| compound | symmetry | system | method | remark | result |
|---|---|---|---|---|---|
| ordered Si0.5Sn0.5 | No. 8 | point defect Al_Sn (site 5 of 5), 1 in 15 | vdW-DF-C09 | doubtful: it includes the strain energy of another functional's geometry | substitution energy 0.15 eV |
| Zr3Ag5 | No. 123 | - | PET-MAD-S 1.6 (machine-learned potential) | doubtful: it relaxed to a cell whose proportions differ from the given one's by over 8% | volume 19.6 Å³ per atom |